{"compound": "aminated monoclinic HfO₂(001) with 3.8 nm⁻² of bridging NH₂ and 3.8 nm⁻² of bridging OH", "system": "etch step *Hf + *NH2 + HCl(g) → *Hf-Cl + NH3(g) (HCl turning NH2 into NH3), 1.06 nm² supercell", "method": "RPBE//r2SCAN+rVV10", "remark": "not checked against measurements; a better way to the gas may need less; no saddle was found; the barrier from the intact adsorbed state is unknown; the surface is metastable, as it has a lower form", "highest overall barrier between any state and a later state, with the desorption step counted [eV]": 0.28}
{"compound": "Ti", "space_group": "P6₃/mmc", "system": "vacancy-mediated tungsten diffusion, substitutional on the Ti site, paired with V_Ti", "method": "PBEsol on r2SCAN geometries", "remark": "not checked against measurements; a lower path may be missing", "Em in the (001) plane [eV]": 0.55, "upper bound on the migration barrier for three-dimensional diffusion [eV]": 0.59, "peak energy of the highest impurity–vacancy exchange step, measured from the most strongly bound impurity–vacancy pair [eV]": 0.55}
{"compound": "a single W adatom on W(100)", "method": "RPBE", "remark": "the same calculation in r2SCAN+rVV10 missed its lab check on metal adatoms; probably depends on the cell's size", "energy of adsorption from the free atom (negative for stable adsorption) [eV]": -7.257}
{"compound": "free-standing GeO₂ in the rutile structure (P42/mnm, (110) slab, thickness = 2 cation layers)", "system": "no adsorbates", "method": "HSE06 on r2SCAN+rVV10 geometries", "remark": "not checked against measurements", "E_surf (mean of both faces) [J/m^2]": 0.82, "energy difference ΔE relative to the bulk tetragonal rutile (P42/mnm) phase [meV per cation]": 456.7, "absolute vacuum-level difference between the two surfaces [eV]": 0.00}
{"compound": "AlSb", "space_group": "F4̄3m", "system": "N substituting for Sb at an intrinsic stacking fault (ISF) on (111), q = 0", "method": "r2SCAN (VASP)", "Bader charge of N at the site nearest the fault plane [e]": -2.4, "distance from N on the site closest to the fault plane to its nearest Al neighbor [Å]": 2.041, "off-site shift Δr(N) at the site closest to the fault [Å]": 0.01, "Bader charge of N far from the fault [e]": -2.4, "shortest nearest-neighbour distance d(N–Al) at a site remote from the fault [Å]": 2.037, "distance of the N atom from its ideal site in the bulk-like region far from the fault [Å]": 0.00}
{"compound": "stepped 4H-SiC(0001̄) surface with bilayer steps, H-terminated except at the reaction site", "system": "reaction SiH2Cl* + H* → SiH2* + HCl(g) (elimination from an adsorbed fragment; the group's Cl leaves with the other site's H, and its Si atom bonds to that site) at an atom of a step's edge and the lower terrace's nearest (Si-SiH2Cl and C-H), 2.62 nm² supercell", "method": "r2SCAN+rVV10", "new Si-C bond length in the product [Å]": 1.93}
{"compound": "sinoite (Si₂ON₂)", "system": "interstitial magnesium atom (Mgᵢ)", "method": "DFT-HSE06", "remark": "a lower state may be missing; the carriers may be the host's own; the host's gap may be too narrow; this method missed its lab check", "(0/2+) CTL above the VBM [eV]": 4.31, "(0/2+) CTL below the CBM [eV]": 2.29}
{"compound": "reaction HI* + O* → OH* + I* on Ru(0001)", "method": "harmonic transition-state theory on r2SCAN+rVV10//rev-vdW-DF2", "remark": "the same calculation in rev-vdW-DF2 missed its lab check on barriers", "200 °C forward rate constant per site at unit coverages, log10(k/s⁻¹)": 12.1, "300 °C forward rate constant per site at unit coverages, log10(k/s⁻¹)": 12.1, "400 °C forward rate constant per site at unit coverages, log10(k/s⁻¹)": 12.1, "log10 of the site-normalized backward rate constant in s⁻¹ at unit coverages, 300 °C": -2.5}
{"compound": "isolated neutral Fe–Ir diatomic system", "system": "lowest-energy electronic state found", "method": "scalar-relativistic r2SCAN", "energy of the highest occupied orbital at an internuclear distance of 0.7 Å [eV]": -4.78, "energy of the highest occupied orbital at an internuclear distance of 0.8 Å [eV]": -4.57, "energy of the highest occupied orbital at an internuclear distance of 0.9 Å [eV]": -4.50, "energy of the highest occupied orbital at an internuclear distance of 1 Å [eV]": -4.40, "energy of the highest occupied orbital at an internuclear distance of 1.1 Å [eV]": -3.69, "energy of the highest occupied orbital at an internuclear distance of 1.2 Å [eV]": -3.76}
{"compound": "gaseous Cu(nacnac)2", "system": "nacnac: N,N'-dimethyl-2,4-pentanediiminato", "method": "ωB97M-V//PBE0-D3(BJ)", "ground-spin-state multiplicity": 2}
{"compound": "α-cristobalite SiO2(101) with 4.9 single silanols per nm²", "system": "C atom (in C6H18HfN3OZn; bonded to 3 H and N; one of 6 alike) of the adsorbed product of the step Zn-O-H* + Hf(NMe2)4 → Zn-O-Hf(NMe2)3* + HNMe2 (earlier: ZnMe2 binds at O-H and loses Me as CH4, then H2O replaces the grafted group's Me with OH, releasing CH4), coverage 0.61 per nm²", "method": "r2SCAN on r2SCAN+rVV10 geometries", "remark": "the product may have lower forms", "C Bader charge (ground state) [e]": 0.38, "C Bader charge (core-hole state, incl. hole charge) [e]": -0.76, "gain in QTAIM electron population of the adsorbate due to the core hole (exaggerates the charge transfer)": 0.06, "initial-state C 1s CLS range over like atoms (max − min) [eV]": 0.54}
{"compound": "substrate-free ZrO₂ film 7 cation layers thick, cut parallel to the (101) plane of the monoclinic P21/c crystal", "system": "no adsorbates", "method": "one-shot HSE06 on r2SCAN+rVV10 orbitals and geometries", "remark": "this method missed its lab check; the k-mesh can miss a band edge", "ionization energy (IE) from the bulk VBM to the mean vacuum level of the two faces [eV]": 6.96}
{"compound": "amorphous InGaZnO4 (cooled at 270 K/ps)", "system": "In atom (bonded to 5 O; to 6 O without the defect; 2.58 Å from the defect) at an O vacancy (charge +2; the missing O was bonded to 1 In and 3 Zn; nearest metals Zn at 1.9 Å, Zn at 2.1 Å, In at 2.6 Å, Zn at 2.9 Å and Ga at 3.3 Å)", "method": "DFT-r2SCAN", "remark": "not checked against measurements; a learned potential made the glass; includes a lasting rearrangement of the glass; without the cell's charged background, about 0.2 eV higher per unit of positive charge; with the core hole its sign may differ", "In 1s XPS binding energy shift (initial-state approximation) referenced to the mean of all In sites in the defect-free film [eV]": -0.27, "initial-state ΔBE(In 1s) vs. the same atom without the defect [eV]": 0.10}
{"compound": "rutile TiO₂ with 1 Ti replaced by Al and 1 by Ta in a supercell of 8 formula units", "system": "film orientation: (101), in-plane lattice: clamped to IrO₂, space group: P1, configuration: lowest in energy found", "method": "r2SCAN+rVV10", "remark": "not checked against measurements; for one orientation of the dopants", "mean distance between titanium and its coordinating neighbours [Å]": 1.946, "minimum first-shell bond length R_min of Ti [Å]": 1.840, "ECoN(Ti)": 5.9, "largest deviation of Ti from its ideal lattice site [Å]": 0.15, "mean distance between aluminum and its coordinating neighbours [Å]": 1.914, "minimum first-shell bond length R_min of Al [Å]": 1.890}
{"compound": "gas-phase dissociative ionization e⁻ + GeMe3(CH2tBu) → GeMe2(CH2tBu)⁺ + CH3 + 2 e⁻", "method": "r2SCAN-D4//ωB97X-D3(BJ)", "remark": "not checked against measurements", "reaction threshold energy from thermochemistry at 0 K [eV]": 9.19}
{"compound": "an adlayer of CH3 on Si-terminated hexagonal MoSi2(10-11)", "system": "1.07 nm² cell", "method": "r2SCAN+rVV10//rev-vdW-DF2", "remark": "not checked against measurements; the surface itself rearranges", "average adsorption energy per adsorbate at a coverage of 8.4 nm⁻² (negative if bound) [eV]": -2.14, "average adsorption energy per adsorbate at a coverage of 9.4 nm⁻² (negative if bound) [eV]": -2.06, "average adsorption energy per adsorbate at a coverage of 11.2 nm⁻² (negative if bound) [eV]": -1.84}
{"compound": "elementary step SiCl₂I* + * → SiCl₂* + I* on NbSi₂(101̄2) with Si termination", "method": "r2SCAN+rVV10//rev-vdW-DF2", "remark": "the same calculation in rev-vdW-DF2 missed its lab check", "activation barrier relative to the adsorbed reactant [eV]": 0.07}
{"compound": "OsO + F⁺ + 2e⁻ channel in the electron ionization of gas-phase OsOF", "method": "B2GP-PLYP-D3(BJ)//ωB97X-D3(BJ)", "remark": "not checked against measurements; a ground state's spin is unsure; lacks the spin-orbit correction", "reaction threshold energy from thermochemistry at 0 K [eV]": 23.02}
{"compound": "gas-phase reaction TiCl3(OEt) → TiHCl3 + MeCHO", "method": "r2SCAN-D4//PBE0-D3(BJ)", "remark": "not checked against measurements", "molar enthalpy of reaction, Δ_rH_m, at 298 K [kJ/mol]": 266.3}
{"compound": "ferroelectric LiTaO3", "space_group": "R3c", "system": "As on Li's site", "method": "DFT-HSE06", "remark": "the host's gap is unsure", "(2+/4+) CTL above the VBM [eV]": 2.98, "(2+/4+) CTL below the CBM [eV]": 2.51}
{"compound": "splitting of adsorbed SiHN(C(CH₃)(NCH₃))(CH₃) into surface-bound SiH and N,N'-dimethylacetamidinate fragments on the NiSi(111) face terminated by both nickel and silicon", "system": "Me-amd: N,N'-dimethylacetamidinate", "method": "harmonic transition-state theory on RPBE//rev-vdW-DF2", "remark": "the saddle has no imaginary mode on a rigid slab", "log10 of the site-normalized backward rate constant in s⁻¹ at unit coverages, 300 °C": 2.8}
{"compound": "AlOF (amorphous)", "system": "reaction Al* + F* + C2H6(g) → Al(C2H5)* + HF(g) at a top Al atom (originally bonded to 4 F and 2 O), reconstructed surface, 1.39 nm² cell", "method": "RPBE//r2SCAN+rVV10", "remark": "not checked against measurements; one site of one small amorphous model", "reaction energy of the ligand's uptake [eV]": 2.51}
{"compound": "amorphous In-Ga-Zn oxide (In:Ga:Zn = 1:1:2)", "system": "O atom (bonded to 2 In, 1 Ga and 1 Zn at 1.86 to 2.28 Å), defect-free, quenched sample 4", "method": "DFT-r2SCAN", "remark": "such values missed their lab check; a learned potential made the glass", "¹⁷O quadrupole coupling constant (C_Q) [MHz]": -4.03, "asymmetry ηQ of the quadrupole coupling tensor": 0.69}
{"compound": "isolated neutral Nb–La diatomic system", "system": "ΔE = E_pair − ΣE_atom, lowest electronic state identified", "method": "scalar-relativistic Hartree-Fock", "remark": "not checked against measurements", "interaction energy at a separation of 0.8 Å [eV]": 649.3, "interaction energy at a separation of 0.9 Å [eV]": 415.7, "interaction energy at a separation of 1 Å [eV]": 274.0, "interaction energy at a separation of 1.1 Å [eV]": 181.1, "interaction energy at a separation of 1.2 Å [eV]": 120.8, "interaction energy at a separation of 1.3 Å [eV]": 80.32}
{"compound": "pristine Cu(111)", "system": "surface Cu atom (bonded to 9 Cu, and to Ru of the adsorbate; level with the adsorbate-free surface's top heavy atom) beside the adsorbed product of the step RuO4 → RuO3* + O*, θ = 1.14 nm⁻²", "method": "PBEsol ΔSCF on r2SCAN+rVV10 geometries", "remark": "its lab check passed, but had no case like this; the product may have lower forms", "EB(Cu 2p3/2) (EF = 0, calibrated to one experimental line) [eV]": 932.73, "Cu 2p3/2 chemical shift referenced to the substrate's own Cu 2p3/2 line [eV]": -0.08}
{"compound": "AuIn₂", "space_group": "Fm3̄m", "method": "PBEsol + Boltzmann transport", "remark": "the same calculation in r2SCAN missed its lab check", "electron mean free path λ at 295 K, from the ρλ product and the phonon-limited resistivity [nm]": 14.7, "current-weighted electron MFP at 295 K [nm]": 15.9}
{"compound": "complexation reaction [Ge(OH)₄] + C₄H₆O₆ ⇌ [Ge(C₄H₄O₆)(OH)₂(H₂O)] + H₂O in aqueous medium", "system": "ligand, in any protonation state: L-tartrate", "method": "ωB97M-V/SMD//B3LYP-D4 with 12 explicit outer waters plus a DLPNO-CCSD(T) correction found without them", "remark": "not checked against measurements, and ωB97M-V/SMD's mean absolute error on binding constants is 1.8 log units", "decadic logarithm of Keq at 25 °C": 3.3}
{"compound": "clean RuAl(110) surface", "system": "surface Ru atom (bonded to 6 Al and 4 Ru, and to C and O of the adsorbate; 0.1 Å above the adsorbate-free surface's top heavy atom; one of 3 alike) beside intact adsorbed dicobalt hexacarbonyl tert-butylacetylene, θ = 1.00 nm⁻²", "method": "PBEsol ΔSCF on r2SCAN+rVV10 geometries", "remark": "its lab check passed, but had no case like this; its calibration, in a metal, may not carry over; at best metastable, as a reacted form is lower", "EB(Ru 3d5/2) (EF = 0, calibrated to one experimental line) [eV]": 278.97}
{"compound": "chlorine-terminated silicon (111) surface (one Cl per topmost atom) after replacing 5.2 chlorine atoms per square nanometer with fluorine", "system": "recoil ejection of F from the surface, fluorine at a depth of 0.45 Å from the slab's highest atom, attached through 1 F–Si bond, recoiling perpendicularly outward, 0 K, 1.15 nm² cell", "method": "HSE06 on r2SCAN geometries", "remark": "the same calculation in r2SCAN missed its lab check on differences between elements' cohesive energies", "energy cost of removing a neutral fluorine atom with all atomic positions fixed [eV]": 5.60}
{"compound": "pristine Mo(110)", "system": "P atom (bonded to 4 Mo of the surface) of reacted PCl3 (split into P (on Mo) and 3 × Cl (on Mo)), θ = 0.89 nm⁻²", "method": "PBEsol ΔSCF on r2SCAN+rVV10 geometries", "remark": "not checked against measurements; other products may be lower", "P 2p3/2 binding energy shift relative to P bonded to 3 Cl in gas-phase PCl₃, with the work function of the adsorbate-free surface added [eV]": -6.77}
{"compound": "the gas-phase ligand exchange WOCl4 + SiH2I2 → WOCl3I + SiH2ClI", "method": "transition-state theory with Eckart tunneling on ωB97M-V//ωB97X-D3(BJ)", "remark": "not checked against measurements", "log10 per-collision reaction probability (HPL, 100 °C)": -16.8, "log10 per-collision reaction probability (HPL, 200 °C)": -14.5, "log10 per-collision reaction probability (HPL, 300 °C)": -13.0, "log10 per-collision reaction probability (HPL, 400 °C)": -11.9}
{"compound": "[Sn(HO₂)₂(OH)₄]²⁻ dissolved in water", "system": "octahedral, singlet, ligand bound by 2 O, protonated at O ×2; ligand, in any protonation state: peroxide", "method": "B3LYP-D4/C-PCM with no outer waters", "shortest bond length d(Sn–O) between the Sn centre and the ligand [Å]": 2.138, "longest bond length from Sn to the ligand's O [Å]": 2.180, "shortest Sn–O(hydroxide) distance [Å]": 2.056, "length of the longest tin–hydroxide bond [Å]": 2.103}